With r²SCAN, we obtain for YNiP in P63/mmc a ρ of 5.88 g cm⁻³, a decomposition energy (negative if stable) of -54 meV per atom, an atomization energy per atom of 5.39 eV per atom and a density of states at the Fermi level of 0.53 per eV per atom.
Calculations on Mg3In in Fm-3m with GGA-PBE yield a lowest optical phonon frequency ω_opt(Γ) of 113 cm-1 and a frequency of the highest optical mode at q = 0 neglecting LO–TO splitting of 214 cm-1.
Calculations on ferruccite (NaBF4) in Cmcm with r²SCAN yield an optical permittivity ε_opt of 1.75, a min. optical phonon freq. of 41 cm-1, a max. Gamma-point phonon frequency (incl. LO/TO splitting) of 1182 cm-1 and a Pekar factor 1/ε∞ − 1/ε_0 of 0.326.
Calculations on Ag2GaAl2 in I4/mmm with r2SCAN+rVV10 yield an E_form of 0.03 eV per atom.
Calculations on TlSe-type thallium indium selenide with r2SCAN+rVV10 yield an electron DOS mass of 0.426 m0, a minimum directional electron effective mass of 0.406 m0, a largest principal value of the conduction-band effective mass tensor of 0.45 m0, an energy separation to the next conduction band at the CBM of 1.70 eV, a m*_DOS,h of 0.587 m0 and an effective hole mass mh* along the direction of smallest mass of 0.358 m0.
With r²SCAN, we obtain for LiPdH2 in P4/mmm a ρph(300 K) along the most conductive axis of 5.09 uOhm cm, a resistivity anisotropy ρ_max/ρ_min of 3.94, a Ziman resistivity ρe-ph at T = 77 K (r²SCAN) of 0.33 uOhm cm, a phonon-limited (1/ρ)(dρ/dT) at T = 300 K from r2SCAN of 0.532 % per K, a Drude relaxation time at 300 K (r2SCAN) of 17.9 fs and an unscreened plasma frequency ωp from the r²SCAN functional of 6.36 eV.
With r2SCAN+rVV10, we obtain for PbZrSn5F16 in Cc a ρ of 5.11 g cm⁻³ and an atomization energy per atom of 4.56 eV per atom.
Calculations on Tb3HgTl2 in P4/mmm with a learned potential, quasi-harmonic to first order, on a structure that the potential relaxed and DFT didn't yield an average linear thermal expansion coefficient at 300 K (machine-learning potential) of 14.2 10⁻⁶/K, an average Grüneisen parameter at 300 K from a machine-learning potential of 1.86, an αV KT (300 K, ML potential) of 2.95 MPa/K, a lattice thermal expansion coefficient (1/a)(da/dT) at 300 K with an ML potential of 32.4 10⁻⁶/K, a linear thermal expansion coefficient along the b axis at 300 K from a machine-learned potential of 32.4 10⁻⁶/K and a thermal expansion coefficient along the c axis at 300 K from a machine-learned potential of -22.3 10⁻⁶/K.